Calculations on the CHCHCC adsorbate on Mo(110) with rev-vdW-DF2 yield a minimum adsorbate–surface C–Mo distance of 2.05 Å, a longest C-C bond length in the adsorbate of 1.45 Å and a longest C-H bond length in the adsorbate of 1.13 Å.